formula, symmetry, case, method, work function [eV]
(010)-oriented intermetallic AuAl surface, P2_1/m, 3.5 Å film, DFT-LDA, 4.43